Sr5Si3 on top of Si(100), with interfacial Au by r2SCAN → specific interfacial energy -0.05 J/m2
VNi3 on top of Ge(100) by r2SCAN → specific interfacial energy 0.57 J/m2
AuAl2 on GaN(0001) by r2SCAN → specific interfacial energy 0.59 J/m2
Lu3Si5 on top of ZnTe(110) by r2SCAN → specific interfacial energy -0.21 J/m2
TaNi2Ga on top of Si(100) by r2SCAN → specific interfacial energy 0.64 J/m2
TaSi2 on CdSe(000-1) by r2SCAN → specific interfacial energy 1.57 J/m2
PdSn3 on top of ZnO(10-10) by r2SCAN → specific interfacial energy 0.86 J/m2
Ca5Si3 on top of Si(110) by r2SCAN → specific interfacial energy 0.57 J/m2
Ir on top of InAs(110) by r2SCAN → specific interfacial energy 1.09 J/m2
Y3Si5 on top of Si(110), with interfacial Au by r2SCAN → specific interfacial energy 0.69 J/m2
ScNi2 on top of O-terminated diamond(110) by r2SCAN → specific interfacial energy -2.65 J/m2
Y on top of AlGaSb2(110) by r2SCAN → specific interfacial energy -2.36 J/m2
PdGa5 on top of AlN(0001) by r2SCAN → specific interfacial energy 1.55 J/m2
Ru on BAs(001) by r2SCAN → specific interfacial energy 1.31 J/m2
Zr5Si3 on Si(001), with segregated Ir by r2SCAN → specific interfacial energy 0.52 J/m2
Ti2Pd3 on top of β-Ga2O3(001) by r2SCAN → specific interfacial energy -1.22 J/m2
TaNi2Ga on top of β-Ga2O3(100) by r2SCAN → specific interfacial energy 0.97 J/m2
Hf2Ga on top of c-BN(110) by r2SCAN → specific interfacial energy 2.46 J/m2
Li on Ge(001) by r2SCAN → specific interfacial energy -1.17 J/m2
HfOs on top of AlGaAs2(001) by r2SCAN → specific interfacial energy 1.06 J/m2
Ta3B4 on diamond(001) by r2SCAN → specific interfacial energy 4.34 J/m2
NiSi2 on top of c-BN(110) by r2SCAN → specific interfacial energy 3.47 J/m2
Nb5Si3 on top of Si(100), with interfacial W by r2SCAN → specific interfacial energy 1.45 J/m2
BeAu on top of Ge(110) by r2SCAN → specific interfacial energy 0.85 J/m2